Simulation summary

m-hafnium oxide, rhodium atom occupying a hafnium lattice site, net spin 0 μB at charge -3 and 1 μB at charge -4, in a metastable form at charge -3 by DD-r2SCAN (remark: a lower electronic state was found; one charge is never the lowest (negative U); the host also self-traps holes; such values missed their lab check) -> vertical photoluminescence energy for hole capture at charge -4 3.71 eV
β-Si3N4 (P63/m), interstitial Ir, net spin 1 μB at charge 0 and 0 μB at charge -1 by HISS (remark: such values missed their lab check) -> vertical emission energy for radiative electron capture at charge state 0 1.10 eV, vertical excitation energy from the defect level to the CBM, initial charge state -1 4.15 eV, vertical photoluminescence energy for hole capture at charge -1 2.47 eV, vertical optical ionization energy, hole to the valence band, initial charge state 0 5.53 eV
diamond cubic silicon (Fd3̄m), hydrogen interstitial defect adjacent to substitutional selenium, net spin 0 μB at charge +1 and 1 μB at charge 0 by DD-r2SCAN (remark: depends on the cell's size; such values missed their lab check) -> vertical emission energy for radiative electron capture at charge state +1 0.07 eV, vertical excitation energy from the defect level to the CBM, initial charge state 0 0.14 eV, vertical photoluminescence energy for hole capture at charge 0 1.01 eV, vertical optical ionization energy, hole to the valence band, initial charge state +1 1.08 eV
hexagonal gallium nitride, missing gallium atom adjacent to a boron atom occupying a gallium lattice site, net spin 1 μB at charge +2 and 0 μB at charge +1, in a metastable form at charge +1 by DD-r2SCAN (remark: the same atoms are lower as another defect; the spin is unsure; may be a broken-symmetry spin state; such values missed their lab check) -> vertical emission energy for radiative electron capture at charge state +2 2.17 eV, vertical excitation energy from the defect level to the CBM, initial charge state +1 3.51 eV, vertical photoluminescence energy for hole capture at charge +1 0.18 eV, vertical optical ionization energy, hole to the valence band, initial charge state +2 1.52 eV
α-quartz silica (P3₂21), selenium atom occupying an oxygen lattice site, net spin 2 μB at charge +2 and 1 μB at charge +1, in a metastable form at charge +2 by r²SCAN (remark: such energies were too low in their lab check) -> vertical emission energy for radiative electron capture at charge state +2 4.73 eV, vertical optical ionization energy, hole to the valence band, initial charge state +2 1.87 eV
4H-silicon carbide (P6₃mc), manganese atom occupying a silicon lattice site, on the hexagonal site of Si, net spin 2 μB at charge +1 and 3 μB at charge 0 by HISS (remark: such values missed their lab check) -> vertical emission energy for radiative electron capture at charge state +1 2.21 eV, vertical excitation energy from the defect level to the CBM, initial charge state 0 2.90 eV, vertical photoluminescence energy for hole capture at charge 0 0.78 eV, vertical optical ionization energy, hole to the valence band, initial charge state +1 1.47 eV